Computed values

1. a shorted capacitor of polar (Pca21) Hf0.5Zr0.5O2 (001) between Si-ended CoSi2(001) electrodes, 10 cation planes thick, ordered alloy, fluorite-type CoSi2 strained to fit the film, abrupt single-domain model, polarization counted from cubic fluorite, at the interface that the polarization points away from: r2SCAN+rVV10 (remark: not checked against measurements; the electrode is strained by up to 5.1%) areal density of contacts from the film's O to the electrode's Si 7.6 per nm², shortest length of contacts from the film's O to the electrode's Si 1.68 Å, mean length of contacts from the film's O to the electrode's Si 1.68 Å, areal density of contacts from the film's Zr to the electrode's Si 7.6 per nm², shortest length of contacts from the film's Zr to the electrode's Si 3.15 Å, mean length of contacts from the film's Zr to the electrode's Si 3.25 Å
2. gas-phase dissociative electron attachment e⁻ + AlMe(CF3) → AlMe + CF3⁻: CCSD(T)//ωB97X-D3(BJ) (remark: not checked against measurements) thermochemical threshold energy at 0 K 0.06 eV
3. the gas-phase addition WO2Cl2 + H2 → WH(O)(OH)Cl2: PBE0-D3(BJ)//ωB97X-D3(BJ) (remark: not checked against measurements) activation enthalpy at 298 K (from separated reactants, singlet path) 139.1 kJ/mol
4. one extra Pb atom in porous carbon-doped silicon oxide (SiCOH) with two methyl groups for each three Si, charge +2, mean over cells' lowest sites: r²SCAN (remark: the glass is a bond-switching model) Bader charge of Pb 1.52 e, net spin moment 0 μB
5. clean α-Al₂O₃(0001), surface O atom (bonded to 5 Al; 2.1 Å below the adsorbate-free surface's top heavy atom; one of 3 alike) beside reacted GeCl4 (split into Cl3Ge (on Al and O) and Cl (on Al)), coverage 0.73 per nm²: PBEsol ΔSCF on r2SCAN+rVV10 geometries (remark: its lab check passed, but had no case like this; other products may be lower) core-level O 1s binding energy (from the vacuum level of the adsorbate-free surface, calibrated to one measured line) 536.01 eV, core-level O 1s binding-energy shift (relative to the substrate's own line) 0.55 eV
6. CH3C(C)CH2 adsorbed on Al/Co-terminated CoAl(110): optB88-vdW//rev-vdW-DF2 (remark: the same calculation in rev-vdW-DF2 missed its lab check) formation energy (against CH4(g) and H2(g)) 3.48 eV
7. amorphous carbon-doped silicon oxide (SiCOH) with a methyl/Si molar ratio of one third (represented by Si₃₀C₁₀O₅₅H₃₀), one HCl molecule: transition-state theory on rev-vdW-DF2 on r2SCAN+rVV10 geometries (remark: not checked against measurements; the glass is a bond-switching model; may hold only below about 10^5 Pa; uncertain by an order of magnitude or more; a real film may be far more permeable; in some cells one of the path's saddles is unconfirmed, so the barrier may be too low, or the top is approximate, as no saddle converged, or what the saddle joins is unconfirmed, or a lower path may be missing) log10 of the permeability in mol/(m s Pa) (dilute gas, 25 °C, median over 5 cells) -22.8
8. thermal ALD of Mo₃Si on its own Si-terminated (110) face with Mo(N(CH₃)₂)4 in the first half-cycle and SiH₂Cl₂ in the second, doses: 10 Pa for 2 s then 100 Pa for 10 s, with 5 s purges: a mean-field microkinetic model on optB88-vdW//rev-vdW-DF2 (worse than guessing on published processes) (remark: this model missed its lab check; growth from the precursor alone may be false; the model has no sink for the precursor's carbon, so any that stays limits growth; some by-products' volatility is assumed; saturation is unsure, as dense layers rebuild the surface; self-limited growth, off the film's composition, with solid C favoured; the precursor alone deposits more if its residues can form a compound; growth that counts as self-limited may still rise with the dose) net Mo growth per cycle (200 °C) 10 atoms/nm², net Si growth per cycle (200 °C) 21 atoms/nm², net Mo growth per cycle (300 °C) 4.8 atoms/nm², net Si growth per cycle (300 °C) 9.5 atoms/nm², net Mo growth per cycle (400 °C) 1.1 atoms/nm², net Si growth per cycle (400 °C) 2.3 atoms/nm²
9. monoclinic HfO2 in P21/c, Al on Hf's site next to Sn on Hf's site, charge -3, atom: Al with 6 O at 1.84 to 2.17 Å, part of the defect: r²SCAN Bader charge of Al (ground state) 2.52 e
10. h-BN, Siᵢ defect: r2SCAN+rVV10 with HSE06 band edges (remark: a lower state may be missing; a charge may not be stable; an unsure finite-size correction; the host's gap may be too narrow) transition level above valence band (-2/-3) 5.44 eV, transition level below conduction band (-2/-3) 0.08 eV
11. gas-phase reaction Mg(mmp)2 → Mg(mmp) + mmp, mmp: 1-methoxy-2-methyl-2-propoxo: a collision-limit estimate on r2SCAN-D4//PBE0-D3(BJ) (remark: not checked against measurements) log10 of an upper bound on the high-pressure rate constant in s⁻¹ (200 °C) -28.8, log10 of an upper bound on the high-pressure rate constant in s⁻¹ (300 °C) -20.0, log10 of an upper bound on the high-pressure rate constant in s⁻¹ (400 °C) -13.8
12. substitutional Ru on the Zr site in amorphous Cu₅₀Zr₅₀, mean over sites: PBEsol on r2SCAN geometries (remark: not checked against measurements; a learned potential made the glass; only 1 site gave a value) substitution energy (against bulk Ru and bulk Zr) 0.19 eV
13. SiH₂Cl₂ on a TiN(111) slab whose next N layer is fully exchanged for O, coverage 1.08 per nm², intact: r2SCAN+rVV10 (remark: an idealized termination) net Bader charge on the adsorbate 0.02 e, work function change on adsorption -0.14 eV
14. isolated neutral Sn–Hf atom pair, lowest electronic state found, the interaction energy over the bare nuclei's repulsion: scalar-relativistic r2SCAN (remark: not checked against measurements; lacks spin-orbit coupling, which matters here) screening function (1.8 Å apart) 0.000299, screening function (2 Å apart) 8.62e-05, screening function (2.2 Å apart) -3.04e-05, screening function (2.4 Å apart) -8.55e-05
15. underdense amorphous InGaZnO₄ of density 5.24 g/cm³, O atom (bonded to 2 In and 1 Ga at 1.82 to 2.15 Å), defect-free, quenched sample 4: HSE06 on r2SCAN geometries (remark: such values missed their lab check; a learned potential made the glass) quadrupole coupling C_Q of ¹⁷O 5.45 MHz
16. amorphous form of Ga₂O₃, O atom (bonded to 4 Ga; to 3 Ga without the defect; 3.78 Å from the defect) at interstitial H (charge -1; as a hydroxyl; nearest metals Ga at 2.2 Å, Ga at 2.7 Å, Ga at 3.0 Å, Ga at 3.2 Å and Ga at 3.3 Å): r²SCAN (remark: not checked against measurements; a learned potential made the glass; metals trap two of the electrons, and in HSE06 such forms are almost never as stable as charge +1; includes a lasting rearrangement of the glass; without the cell's charged background, about 0.2 eV higher per unit of positive charge; with the core hole its sign may differ) initial-state O 1s binding-energy shift (relative to its element's mean in the defect-free film) -0.84 eV, initial-state O 1s binding-energy shift (relative to the same atom without the defect) -0.74 eV